Computed values

compound  case  functional  remark  gallium-71 quadrupolar coupling C_Q [MHz]  asymmetry parameter η of the electric field gradient tensor
amorphous In-Ga-Zn oxide (In:Ga:Zn = 4:2:3)  Ga atom (with a share of the trapped electrons; neighbours O at 1.89, 1.92 and 1.92 Å; nearest metal Zn at 2.53 Å; 1.62 Å from the defect) at an O vacancy (charge 0; the missing O was bonded to 1 In, 1 Ga and 1 Zn; nearest metals Ga at 1.6 Å, Zn at 1.7 Å, In at 2.3 Å, In at 3.0 Å and Zn at 3.1 Å)  HSE06 on r2SCAN geometries  such values missed their lab check; a learned potential made the glass  -17.9  0.73
amorphous 1:2:1 indium-gallium-zinc oxide  Ga atom (with a share of the trapped electrons; neighbours O at 1.88, 1.92 and 2.06 Å; nearest metal Ga at 2.61 Å; 1.63 Å from the defect) at an O vacancy (charge 0; the missing O was bonded to 3 Ga; nearest metals Ga at 1.6 Å, Ga at 1.8 Å, Ga at 2.4 Å, Zn at 2.7 Å and Ga at 3.5 Å)  HSE06 on r2SCAN geometries  such values missed their lab check; a learned potential made the glass  28.5  0.86
InGaZnO4 (amorphous, low density, 5.24 g/cm³)  Ga atom (bonded to 5 O at 1.84 to 2.33 Å), defect-free, quenched sample 7  DFT-r2SCAN  such values missed their lab check; a learned potential made the glass  18.9  0.55
a-GaZnO (Ga:Zn = 1:1)  Ga atom (with a share of the trapped electrons; neighbours O at 1.84, 1.85 and 1.98 Å; nearest metal Ga at 2.51 Å; 1.45 Å from the defect) at an O vacancy (charge 0; the missing O was bonded to 2 Ga and 2 Zn; nearest metals Ga at 1.4 Å, Ga at 1.6 Å, Zn at 2.3 Å, Zn at 2.8 Å and Zn at 2.9 Å)  DFT-r2SCAN  such values missed their lab check; a learned potential made the glass  19.7  0.55